BeMgTe₃Zn in P3m1 | rSCAN | calculated largest eigenvalue gap in the neighborhood of the Fermi level: 2.371 eV | calculated ε(lowest unoccupied) − ε(highest occupied): 2.371 eV
AlB2 in P6/mmm, (10-11) surface, 18.3 Å film | DFT-PBEsol | calculated energy band gap: 0.00 eV
Mg₂P₂Pd₅ in P4/mmm | r2SCAN+SOC | average DOS within approximately ±0.4 eV of the Fermi level: 0.228 states/eV per atom
AlCu₃Ga₄La₂ in P-4m2, substitutional Y impurity at the La site, site fraction 1/8 | DFT-r2SCAN | unit cell dimension a: 4.209 Å | cell parameter along the c axis: 10.46 Å | mean dopant-site bond length (CN = 16): 3.257 Å | atomic volume change ΔΩ/Ω_0: -1.022 %
F₆NaPdTl₂ in I4/mmm | DFT-PBEsol | heat of formation: -1.76 eV atom⁻¹
Hf₂N₆Sc₃Zr in C2/m, neutral Sc vacancy defect (site 1 of 2), 36-atom supercell, elemental reference states | SOGGA11 (remark: doubtful: it includes the strain energy of another functional's geometry) | defect formation enthalpy ΔH_f: 4.25 eV
AlCGa₆N₆ in C2, close dopant pair | DFT-r2SCAN | unit cell dimension a: 4.455 Å | lattice constant b: 32.12 Å | cell parameter along the c axis: 4.463 Å | minimum distance between the two carbon atoms: 3.151 Å
I₂OTa in C2/m, atomically thin sheet, 1 monolayer | HSE06+D3 | calculated lowest direct bandgap: 2.007 eV